Computed values

| crystal | space group | case | functional | remark | result |
|---|---|---|---|---|---|
| tetragonal Sc₅PtIn₄ | #123 | - | SG4 | doubtful: it includes the strain energy of another functional's geometry | E_f -0.63 eV per atom |
| rhombohedral RbCrSe₂ | #160 | - | SCAN+rVV10 | - | maximum spin magnetic moment on a single atom 3.135 μ_B |
| Ni2Cu7 | P-62m | - | r²SCAN | - | lattice parameter along the a axis 6.897 Å; lattice parameter c 2.463 Å |
| rhombohedral Pd₂₀Te₇ | #148 | Cl substitutional on Te (12-fold site), substituted fraction x = 1/14 | rMS-RPBEl | - | density of states N(E) averaged over approximately E_F ± 0.4 eV 0.469 states/eV per atom |
| SnInS2Br | P21/m | - | r²SCAN+rVV10 | - | E_f -0.79 eV per atom |
| orthorhombic ordered In₀.₈₇₅Al₀.₁₂₅Sb | #38 | neutral Al antisite on the Sb site (site 4 of 4), calculated in a cell of 32 atoms | HSE | - | calculated largest gap near E_F 0.271 eV; calculated E_gap (HOMO-LUMO) 0.000 eV |
| monoclinic NiGa₂Al | #11 | neutral Al antisite on the Ni site, pure-element reservoirs, 24-atom supercell | GGA-PBEsol | - | formation energy E_f 2.35 eV |
| orthorhombic Ag₂CrGaF₈(010) surface | #65 | 11.4-Å-thick slab | HISS | - | magnetization M 0.25 μ_B/atom |
| tetragonal HfNb₂Si₂(100) surface | #127 | 3.4-Å-thick slab | r²SCAN | - | density of states N(E) averaged over approximately E_F ± 0.2 eV 1.430 states/eV per atom |
| rhombohedral Ba₆AgN | #148 | neutral Ag-site vacancy, pure-element reservoirs, 32-atom supercell | HSE | doubtful: it includes the strain energy of another functional's geometry | formation energy E_f 0.32 eV |
| CoPdSb2 | P-3m1 | (10-10) surface, 13.7 Å film | r²SCAN+rVV10 | - | density of states N(E) averaged over approximately E_F ± 0.2 eV 0.587 states/eV per atom |
| orthorhombic CoAsO₄(110) surface | #74 | 10.0-Å-thick slab | HSE | - | E_vac − E_VBM 7.85 eV |
| hexagonal Ni₂Cu₃Al₃ | #189 | Ga substitutional on Al, substituted fraction x = 1/9 | SevenNet-0 (machine-learned potential) | - | substitutional energy 0.47 eV |
| hexagonal Mg₃Ir₂CuIn₃(10-10) surface | #189 | 13.2-Å-thick slab | r²SCAN+D3(BJ)-ATM | - | E_vac − E_F 4.15 eV |
| orthorhombic Li₂TlCl₃(010) surface | #71 | 10.2-Å-thick slab | HSE | - | avg. NN distance r_NN 2.523 Å; slab thickness between the outermost nuclei 8.061 Å; separation of the closest pair of atoms 2.363 Å |
| monoclinic PdNb₂Te₅Se | #8 | - | r²SCAN | - | density of states N(E) averaged over approximately E_F ± 0.4 eV 0.269 states/eV per atom |